Simulation summary

A Rh-on-C substitution (Rh(C)) in Si₂CN₄ in No. 41 was studied in r2SCAN with HSE06 band edges (remark: such peaks were too low in GaN), where its emission peak if radiative (electron capture at charge 0) equals 1.79 eV.
Within r2SCAN with HSE06 band edges, a Si-on-Se substitution (Si(Se)) in ordered Mg₀.₂₅Zn₀.₇₅Se in No. 215 (ordered alloy) (remark: such peaks were too low in GaN) is found to have an emission peak if radiative (hole capture at charge -1) of 0.99 eV.
Within r2SCAN+rVV10 with HSE06 band edges + a polaron self-interaction correction, K on Cd's site in wurtzite CdS in P63mc (remark: a charge may not be stable; such peaks were too low in GaN; this method missed its lab check on levels) is found to have an emission peak if radiative (electron capture at charge 0) of 1.21 eV.
A Gd-on-Al substitution (Gd(Al)) in rhombohedral perovskite AlLaO₃ was studied in r2SCAN with HSE06 band edges + a polaron self-interaction correction (remark: such peaks were too low in GaN), where its emission peak if radiative (electron capture at charge +1) equals 3.29 eV.
A Fe-on-Ga substitution (Fe(Ga)) in ordered Ga₀.₇₅Al₀.₂₅P in No. 215 (ordered alloy) was studied in r2SCAN with HSE06 band edges (remark: such peaks were too low in GaN; this method missed its lab check on levels), where its emission peak if radiative (electron capture at charge 0) equals 1.09 eV.
W on Cd's site in Mg3CdTe4 in P-43m (an ordered alloy) was studied in r2SCAN+rVV10 with HSE06 band edges (remark: such peaks were too low in GaN), where its emission peak if radiative (electron capture at charge +2) equals 1.41 eV.
Within r2SCAN with HSE06 band edges + a polaron self-interaction correction, a Br-on-F substitution (Br(F)) in rhombohedral YOF (remark: a charge may not be stable; such peaks were too low in GaN) is found to have an emission peak if radiative (electron capture at charge +1) of 3.83 eV.
Within r2SCAN with HSE06 band edges, a Ni-on-Zn substitution (Ni(Zn)) in SnZn₂O₄ in No. 91 (lattice site of multiplicity 4 and Wyckoff letter a, bonded to 6 O, bond lengths averaging 2.13 Å) (remark: such peaks were too low in GaN; this method missed its lab check on levels) is found to have an emission peak if radiative (electron capture at charge +1) of 0.85 eV.